DFT results

| Crystal | Space group | Functional | Speed of sound (shear waves, polycrystal) [km s⁻¹] | Elastic Debye temperature θD [K] |
|---|---|---|---|---|
| CaAuO2 | C2/m | GGA-PBEsol | 2.217 | 308.3 |